Computed values

We ran PET-OMAD-S (machine-learned potential) on CaLa<sub>2</sub>Ag<sub>2</sub>Al<sub>7</sub> in R3m, #160 and found that its formation energy from the elements is -0.38 eV atom⁻¹.

When Ti<sub>4</sub>N in Cmmm, #65 is calculated with PET-OMAD-S (machine-learned potential), the formation energy from the elements is -0.84 eV atom⁻¹.

When Zr<sub>2</sub>Ni<sub>2</sub>Sb in P4/mbm, #127 is calculated with MACE-MPA-0 (machine-learned potential), the formation energy from the elements is -0.59 eV atom⁻¹.

When Ni<sub>4</sub>Cu<sub>3</sub>Al in I4/mmm, #139 is calculated with N12 (remark: doubtful: it includes the strain energy of another functional's geometry), the formation energy from the elements is -0.20 eV atom⁻¹.

When a sheet of Sn3Se2S4 is calculated with r²SCAN, the formation energy from the elements is -0.46 eV atom⁻¹.

When BaAlGaB<sub>2</sub>O<sub>7</sub> in R3, #146 is calculated with AM05 (remark: doubtful: it includes the strain energy of another functional's geometry), the formation energy from the elements is -2.63 eV atom⁻¹.

When ZrPtZnIn in F-43m, #216 is calculated with GAM (remark: doubtful: it includes the strain energy of another functional's geometry), the formation energy from the elements is -0.46 eV atom⁻¹.

When FeCo<sub>3</sub>Ni<sub>3</sub> in P6<sub>3</sub>/m, #176 is calculated with GGA-PBEsol, the formation energy from the elements is -0.05 eV atom⁻¹.

When InGaS2 in C2/c is calculated with GGA-PBEsol, the formation energy from the elements is -0.56 eV atom⁻¹.

When Mg<sub>2</sub>Co<sub>4</sub>AsP<sub>3</sub> in Amm2, #38 is calculated with GGA-PBEsol, the formation energy from the elements is -0.59 eV atom⁻¹.

In the lab, USn3 (Pm-3m) shows a formation enthalpy of -96.6 kJ/mol, or -0.25 eV/atom (298 K). When USn<sub>3</sub> in Pm-3m, #221 is calculated with MACE-MPA-0 (machine-learned potential) (remark: not the ground state), the formation energy from the elements is -0.13 eV atom⁻¹.

When CdHg2SSe2 in Cmc21 is calculated with r²SCAN, the formation energy from the elements is -0.42 eV atom⁻¹.

When Au4Cu2Li3 in C2/m is calculated with PET-OMAD-S (machine-learned potential), the formation energy from the elements is -0.31 eV atom⁻¹.

We ran SOGGA on HfTa<sub>2</sub>N in P4/nmm, #129 (remark: doubtful: it includes the strain energy of another functional's geometry) and found that its formation energy from the elements is -0.93 eV atom⁻¹.

When Zr2ZnIn in I4/mmm is calculated with r2SCAN+SOC (remark: doubtful: it includes the strain energy of another functional's geometry), the formation energy from the elements is -0.35 eV atom⁻¹.

When RuRh<sub>4</sub>Al<sub>5</sub> in P4/mmm, #123 is calculated with optB88-vdW (remark: doubtful: it includes the strain energy of another functional's geometry), the formation energy from the elements is -0.92 eV atom⁻¹.

When LaAgZn2 in Pnma is calculated with r²SCAN, the formation energy from the elements is -0.33 eV atom⁻¹.

We ran r²SCAN on MgCu<sub>3</sub>Ga<sub>2</sub> in P6<sub>3</sub>/mmc, #194 and found that its formation energy from the elements is -0.12 eV atom⁻¹.

When Rh<sub>5</sub>Ge<sub>2</sub>Si in Pbam, #55 is calculated with GGA-PBEsol, the formation energy from the elements is -0.62 eV atom⁻¹.

When Y<sub>6</sub>P<sub>5</sub>As in C2/m, #12 is calculated with r2SCAN+SOC (remark: doubtful: it includes the strain energy of another functional's geometry), the formation energy from the elements is -1.88 eV atom⁻¹.

When HfNi<sub>2</sub>Ru<sub>4</sub>Zn in Amm2, #38 is calculated with HSE06, the formation energy from the elements is -0.05 eV atom⁻¹.

We ran PET-OMat-S (machine-learned potential) on CoPtNi<sub>2</sub>Al<sub>4</sub> in P4mm, #99 and found that its formation energy from the elements is -0.71 eV atom⁻¹.

When BaLa5Sb6 in C2/m is calculated with HSE06 (remark: doubtful: it includes the strain energy of another functional's geometry), the formation energy from the elements is -1.40 eV atom⁻¹.

When Zn<sub>2</sub>SiF<sub>8</sub> in C2/m, #12 is calculated with r²SCAN, the formation energy from the elements is -2.91 eV atom⁻¹.